First-principles data

r2SCAN+D3(BJ) gives the (0001) surface of HfPd3 (R-3m, #166) (4.6 Å slab) a WF of 4.80 eV.